DFT results

[DFT-PBEsol] CaZrTa2O8 (C2), W_Ta (site 2 of 2), 1/4 substitution: cell length a = 6.824 Å, lattice constant b = 10.72 Å, c = 4.997 Å, avg. dopant–NN distance (4 neighbors) = 1.893 Å, change in average atomic volume = -0.015 %